According to PBEsol, Al_Pt in Ca2PtSi (space group R3m) (1 of 7 replaced) has a density of states within about 0.4 eV of the Fermi level of 0.665 states/eV per atom. At the mBEEF level, Ni_Ag in Pt6AgIn (space group P4/mmm) (1 of 4 replaced) shows a density of states within about 0.4 eV of the Fermi level of 0.871 states/eV per atom. At the AM05 level, MoRu2Ni (space group P4/mmm) shows a density of states within about 0.4 eV of the Fermi level of 0.862 states/eV per atom. At the PBEsol level, ScPt2Zn3 (space group P6/mmm) shows a density of states within about 0.4 eV of the Fermi level of 0.486 states/eV per atom. According to PBEsol, a neutral Ni vacancy in TaNi (space group P4/mmm) (32-atom cell) has a density of states within about 0.4 eV of the Fermi level of 0.922 states/eV per atom. According to HSE06, A15 Nb3Ir has a density of states within about 0.4 eV of the Fermi level of 0.499 states/eV per atom. At the HSE06 level, Al substituting for Si in YPt2Si (space group Pnma) (1 in 8) shows a density of states within about 0.4 eV of the Fermi level of 0.285 states/eV per atom. According to SG4, TaNb4 (space group I4/m) has a density of states within about 0.4 eV of the Fermi level of 1.413 states/eV per atom. At the LDA level, V_Zn⁰ (next to 3 Zn) in Y2PtZn3 (space group Pmm2) (24-atom supercell) shows a density of states within about 0.4 eV of the Fermi level of 0.690 states/eV per atom. According to HISS, Ti_Pd in MnP-type PdSi (1 of 16 replaced) has a density of states within about 0.4 eV of the Fermi level of 0.242 states/eV per atom. At the HSE06+D3(BJ) level, Sb substituting for S (site 2 of 7) in Nb2Mo2S7Se (space group Pm) (1 in 14) (remark: doubtful: this method may have relaxed the cell to another structure than the given one) shows a density of states within about 0.4 eV of the Fermi level of 0.242 states/eV per atom. According to r2SCAN, a neutral Ni vacancy (site 1 of 3) in FeNi7 (space group P4/mmm) (32-atom cell) has a density of states within about 0.4 eV of the Fermi level of 0.933 states/eV per atom, a spin polarisation near the Fermi level of -69.23 %, a net spin moment of the cell of 31.3 μB and a largest spin moment on one atom of 3.200 μB.